{"formula": "NaTi3VO3", "sg": "No. 160", "xc": "r²SCAN+rVV10", "formation energy [eV per atom]": -2.07}